First-principles data

copper arsenide Cu$_8$As (space group I4/mmm) by r2SCAN -> σ$_{abs}$/V for a small spherical nanoparticle in water at λ = 400–700 nm 20 μm²/μm³, σ$_{abs}$/V for a small spherical nanoparticle in water at λ = 700–1350 nm 2.5 μm²/μm³
calcium zinc germanide Ca$_2$Zn$_2$Ge$_3$ (space group Cmcm) by r2SCAN -> real permittivity ε′ at 633 nm 9.2, ε″(633 nm) 19
thallium manganese zirconium telluride Tl$_2$MnZr$_2$Te$_6$ (space group C2/m) by r²SCAN+rVV10 shifted to the HSE06 gap -> static index of refraction (electronic only) 3.73, high-frequency dielectric constant 13.9, index of refraction at 589 nm 3.74, long-wavelength refractive-index anisotropy 0.283, Δn(589 nm) 0.404, direct absorption edge (α = 1 μm⁻¹) 1.05 eV
lanthanum nickel palladium nitride La$_2$NiPdN (space group P4/mmm) by r2SCAN -> shortest Ni–N bond length 1.84 Å, shortest La–N bond length 2.59 Å, shortest La–Pd bond length 3.18 Å
strontium yttrium silver sulfide SrYAgS$_3$ (space group P2$_1$/m) by r2SCAN -> formation energy from the elements -1.9 eV atom⁻¹
CoPO$_4$·H$_2$O (space group C2/c) by r²SCAN+U -> Co 3d PDOS per atom integrated over occupied states 6.7, VBM-referenced center of mass of the occupied Co 3d partial DOS -4.74 eV, H 1s PDOS per atom integrated over occupied states 0.4, VBM-referenced center of mass of the occupied H 1s partial DOS -7.45 eV, P 3p PDOS per atom integrated over occupied states 1.0, VBM-referenced center of mass of the occupied P 3p partial DOS -5.01 eV
barium actinium protactinium nitride Ba$_2$AcPaN$_4$ (space group P2/m) by r2SCAN -> worst-axis ρ$_{0λ}$ 543 ×10⁻¹⁶ Ω m²
UY₂Tl₂Te₆ (space group C2/m, no. 12) by r²SCAN+rVV10 -> b-axis hole effective mass 1.3 mₑ, hole eff. mass (a direction) 1.6 mₑ, hole effective mass perpendicular to the ab plane 3.5 mₑ
MgNi2-type HfFe$_2$ by r2SCAN -> average Bader charge of Hf 1.30 e, average Bader charge of Fe -0.65 e
VIr2Al8 (space group Immm) by r2SCAN -> elastic constant C$_{44}$ 113 GPa, elastic constant C$_{55}$ 122 GPa, elastic constant C$_{66}$ 101 GPa
TiGeTe$_4$ (space group Cmc2$_1$) by r²SCAN+rVV10 -> VBM-referenced center of mass of the occupied Te 5s partial DOS -11.32 eV, Te 5p PDOS per atom integrated over occupied states 4.2, VBM-referenced center of mass of the occupied Te 5p partial DOS -2.97 eV
Zr6Ga3C2N (space group C2/m) by r2SCAN (remark: metallic, and in good metals electrons carry most of the heat) -> Pugh's ratio B/G 1.59, longitudinal sound velocity v$_L$ 6.21 km/s, transverse sound velocity 3.63 km/s, mean sound velocity v$_m$ 4.03 km/s, θ$_D$ 470 K, κ$_{min}$ 1.2 W/m-K